| Formula | Space group | Method | Result |
|---|---|---|---|
| C$_{12}$H$_{10}$O$_{12}$Pb$_3$ | C2/c, monoclinic | HSE06 hybrid DFT | theoretical E$_g$^dir 5.32 eV; theoretical E$_g$ (with SOC) 4.95 eV; theoretical SOC-corrected minimum direct gap 4.97 eV |
| SrTiPd6 | P4/mmm | r2SCAN meta-GGA | unscreened Drude ħω_p 3.19 eV; smallest principal value of unscreened ħω_p 2.99 eV; first (lowest) plasmon energy 8.64 eV; plasmonic quality factor −ε$_1$/ε$_2$ at 633 nm 0.18; α$_s$ (opaque sample) 43 %; visible light transmittance of a 10 nm film 20 % |
| C7H7Cl5Ru | P-1 | r²SCAN+rVV10 shifted to the HSE06 gap | threshold energy for direct absorption of 1 per micrometer 3.74 eV; theoretical excess of the optical onset over the energy gap 0.17 eV; threshold energy for direct absorption of 10 per micrometer 3.80 eV; direct absorption coefficient at 589 nm 0.00 per μm; ideal solar conversion efficiency of a 0.5 micron thick PV cell without phonon-assisted absorption 0.6 % |
| CaK$_2$O$_7$P$_2$ | P2$_1$/c, monoclinic | r2SCAN meta-GGA | bandgap pressure coefficient α$_P$ 98.5 meV/GPa; theoretical band-gap deformation potential dE_g/d ln V -4.50 eV; theoretical change in the smallest direct energy gap per unit volumetric strain -4.50 eV; K 45.7 GPa |